HSE06 predicts that ordered Co3Al2.5Ga1.5 (space group No. 6) (remark: doubtful: it includes the strain energy of another functional's geometry) has a ΔE_mix vs. R-3m Co3Ga4 and R-3m Co3Al4 of -13.05 meV/atom.
HISS predicts that ordered Co3Al1.5Ga2.5 (space group No. 6) (remark: doubtful: it includes the strain energy of another functional's geometry) has a ΔE_mix vs. R-3m Co3Ga4 and R-3m Co3Al4 of -9.176 meV/atom.